Computed values

crystal, symmetry, system, method, remark, result, measured
rocksalt neptunium monosulfide, -, "neutral S vacancy (V(S)), 32 atoms/cell", PBEsol, -, average DOS within approximately ±0.4 eV of the Fermi level 2.851 states/eV per atom; spin polarization around the Fermi energy 75.95 %; total spin magnetic moment of the cell 61.84 μ_B; maximum spin magnetic moment on a single atom 3.335 μ_B, -
MgCu2SnSe4, "P-42m, tetragonal", -, r2SCAN, "doubtful: the average over energy may be far from the value at the Fermi level itself, and can even change the other way", average DOS within approximately ±0.4 eV of the Fermi level 0.206 states/eV per atom, -
BaRh2In(10-10) slab, "P6_3/mmc, hexagonal", t_film = 8.0 Å, PBEsol, -, average DOS within approximately ±0.2 eV of the Fermi level 0.895 states/eV per atom, -
Ti2Al3, P4/m, "Ga substituting for Al (next to 6 Al and 6 Ti), 1 in 24", HSE12s, -, average DOS within approximately ±0.4 eV of the Fermi level 0.428 states/eV per atom, -
sodium chromate(VI), "I-42m, tetragonal", "neutral Na vacancy (V(Na)), 28 atoms/cell", LDA, -, total spin magnetic moment of the cell 1 μ_B; maximum spin magnetic moment on a single atom 0.108 μ_B, -
AgPd5Al9, "R3, rhombohedral", -, PET-MAD-S 1.6 (machine-learned potential), -, compression modulus 122 GPa, -
auricupride (AuCu3), -, "Au-site In (In(Au)), 1-in-8 replacement", PBEsol, doubtful, substitutional energy 0.38 eV, -
Y2Ru3Cu, "R-3m, rhombohedral", "neutral Ru vacancy (V(Ru)), 24-atom cell, μi = μi(pure element)", PBEsol, -, ΔEf 1.58 eV, -
ZnMoN2, "P6_3/mmc, hexagonal", -, r2SCAN, -, orientationally averaged effective hole mass (harmonic average) 0.795 m₀, -
RhPt2ZnO6, "Cmmm, orthorhombic", "O-site N (N(O)) (4-fold site), 1-in-18 replacement", PBEsol+DMFT, -, highest long-lived on-site d-electron moment in the paramagnetic (PM) phase 0.102 μ_B; largest instantaneous d-shell magnetic moment 1.172 μ_B, -
PdNi5Te8, "F-43m, cubic", -, MACE-MPA-0 (machine-learned potential), -, V/N 22.6 Å^3/atom, -
Cs2OsO2F4, "C2/m, monoclinic", -, HSE06, -, unit-cell parameter a 10.75 Å; unit cell dimension b 6.423 Å; unit-cell edge length c 5.154 Å; D_calc 5.264 g/cm3; average nearest-neighbour interatomic distance 2.155 Å; interaxial angle β in the conventional cell 91.13 deg, -
SrSiO3, Pm-3m, "Lu substituting for Sr, 1 in 8", PBEsol, doubtful, total spin magnetic moment of the cell 0.406 μ_B; maximum spin magnetic moment on a single atom 0.023 μ_B, -
ScMoNi6, Pmm2, "Mn substituting for Mo, 1 in 4", r2SCAN+rVV10, -, substitutional energy -0.10 eV, -
Mg2Hf2Pt3, "R3m, rhombohedral", "neutral Pt vacancy (V(Pt)) (site 1 of 3), 28-atom cell, μi = μi(pure element)", PBEsol, -, ΔEf 3.75 eV, -
Cd2HgSe3, "Imm2, orthorhombic", "Hg-site As (As(Hg)), 1-in-5 replacement", HSE06, -, calculated largest spacing between adjacent energy levels near the Fermi level 1.166 eV; calculated E_LUMO − E_HOMO 0.000 eV, -
CaRh3GaGe, P-6m2, "neutral Ca vacancy, 36-atom cell, from the pure elements", PBEsol, -, ΔEf 4.19 eV, -
GeSi3C3Sn, "P1, triclinic", "C-site N (N(C)) (site 6 of 6), 1-in-12 replacement", LDA, -, average DOS within approximately ±0.4 eV of the Fermi level 0.157 states/eV per atom, -
AlP3, -, "(10-11) film, about 10 Å thick, with In for the outermost Al", r2SCAN, -, calculated band-gap energy 0.39 eV, -
CsScMnBr6, P312, "(11-20) surface, 3.4 Å film", HSE06, -, total magnetic moment per atom 0.56 μB/atom, -
CsYbCl3, "R-3m, rhombohedral", "Cs-site K (K(Cs)), 1-in-7 replacement", PBEsol, -, substitutional energy 0.49 eV, -
B2 rhodium aluminide, "Pm-3m, cubic", -, r2SCAN, -, unit-cell parameter a 2.977 Å; D_calc 8.171 g/cm3; average nearest-neighbour interatomic distance 2.579 Å; average distance d_avg from Rh to the 8 nearest atoms 2.579 Å, "a = 2.981 Å (B2), density 8.1 g/cm³ (X-ray)"
In2Ga5As6Sb, Cm, "neutral H interstitial, 42-atom cell", HSE06, doubtful, total spin magnetic moment of the cell 0.500 μ_B; maximum spin magnetic moment on a single atom 0.022 μ_B, -
InAl2NP2, Imm2, "Sn substituting for In, 1 in 5", rVV10, -, calculated largest spacing between adjacent energy levels near the Fermi level 0.500 eV; calculated E_LUMO − E_HOMO 0.000 eV, -